Calculated properties

1. adsorbate-free Ru(0001) surface, ordered monolayer of the phosphonic acid C18H39O3P (R-PO(OH)2 → RPO3H* + ½ H2, R = octadecyl), 4.54 molecules/nm², 2 per cell: rev-vdW-DF2 (remark: this kind of calculation missed its lab check) ML thickness (top atom of uncoated substrate to top atom of film, leaving out H) 20.7 Å
2. adsorbate-free Ni(111) surface, ordered monolayer of the carboxylic acid C9H18O2 (R-COOH → RCOO* + ½ H2, R = octyl), 5.5 molecules/nm², 2 per cell: rev-vdW-DF2 (remark: this kind of calculation missed its lab check) ML thickness (top atom of uncoated substrate to top atom of film, leaving out H) 12.1 Å